With DFT (LDA), we obtain for monoclinic magnesium pyrovanadate (C2/m) (remark: doubtful: it includes the strain energy of another functional's geometry) a ΔE_f of -2.85 eV atom⁻¹. As measured, Mg2V2O7 (triclinic, P-1) has a formation enthalpy of -2835.9 kJ/mol, or -2.672 eV/atom (298 K). Calculations on Rb5AuI4 (I4/mmm) (+0.5% biaxial strain in the (001) plane) with optPBE-vdW yield a strain energy of 0.216 meV atom⁻¹ and a half-trace of the in-plane stress tensor (compression negative) of 0.150 GPa.